Simulation summary

At the DFT-r2SCAN level, Ga$_{2}$InP$_{3}$ (space group I-4m2, No. 119) (-1.2% uniaxial strain along [100]) (remark: without LO-TO splitting) shows a top optical phonon of 368 cm⁻¹.

According to DFT-PBE, EuRu2GaAs (space group I4mm) has an energy of formation of -0.6 eV per atom.

At the PBE+D3(BJ) level, SnW$_{3}$Se$_{8}$ (space group Pmm2, No. 25) shows a density of states within about 0.4 eV of the Fermi level of 0.243 states/eV per atom.

At the DFT-PBEsol level, rutile NbO$_{2}$ (space group P4$_{2}$/mnm, No. 136) shows an elastic constant C33 of 370.9 GPa, an elastic constant C44 of 92.42 GPa, a Poisson's ratio (Hill average) of 0.326, a longitudinal speed of sound in a polycrystal of 8.084 km/s, a transverse speed of sound in a polycrystal of 4.104 km/s and an elastic Debye temperature of 604.1 K. Experiment gives NbO2 (tetragonal, I41/a) a Poisson's ratio of 0.319 (296 K, Hill average from single-crystal constants, ultrasonic pulse), a longitudinal speed of sound of 7.832 km/s (296 K, Hill average from single-crystal constants, ultrasonic pulse), a transverse speed of sound of 4.069 km/s (298 K, Hill average from single-crystal constants, ultrasonic pulse) and a Debye temperature of 594.8 K (296 K, from elastic constants, Hill average of measured single-crystal constants).